First-principles data

- monoclinic Ca2SrMgSi2 (P21/c, No. 14), La substituting for Ca (LaCa) (8-fold site), 1 out of 8: PW91 (remark: doubtful: it includes the strain energy of another functional's geometry) substitution energy 0.06 eV
- monoclinic In3Al3P4As2 (Cm, No. 8): PBEsol a 15.03 Å, b lattice parameter 4.055 Å, cell parameter along the c axis 9.660 Å
- cubic LuYOsAg (F-43m, No. 216): PBEsol elastic tensor component C44 53.84 GPa, νH 0.328, vL (polycrystal) 3.896 km s⁻¹, polycrystalline transverse sound velocity 1.973 km s⁻¹, θD^el 242.8 K
- monoclinic ordered Sc0.6In0.4N (C2/m, No. 12): LDA computed electronic band gap 1.31 eV
- zinc-blende AlAs (F-43m), neutral As-on-Al antisite, 54-atom cell, As-rich: PBEsol (remark: doubtful: it includes the strain energy of another functional's geometry) energy of formation 1.25 eV
- W2MoTeS3Se2, 2D sheet: PBEsol (remark: doubtful) electron band mass 0.62 m_0
- Hf2ZrC3 (P-3m1), (10-10) surface, 11.3 Å film: PBEsol density of states N(E) averaged over approximately EF ± 0.2 eV 0.482 states/eV per atom
- orthorhombic WMoN(110) surface (Imma, No. 74), film thickness 7.4 Å: PBEsol density of states N(E) averaged over approximately EF ± 0.2 eV 0.592 states/eV per atom
- hexagonal WSSe (P-6m2, No. 187), neutral Se-on-S antisite defect (SeS), 24-atom supercell, elemental reference states: LDA (remark: doubtful: it includes the strain energy of another functional's geometry) energy of formation 0.80 eV
- monoclinic In2GaBAl4N8 (Cm, No. 8): PBE direction-averaged hole mass mh (harmonic mean) 0.744 m_0
- rock-salt SnSb (Fm-3m): PW91 density of states N(E) averaged over approximately EF ± 0.2 eV 0.437 states/eV per atom, avg. Fermi velocity vF 13.58 10⁵ m/s
- rutile vanadium dioxide(001) surface (P42/mnm, No. 136), film thickness 7.1 Å: WC (remark: doubtful: it includes the strain energy of another functional's geometry) specific surface energy 1.42 J/m²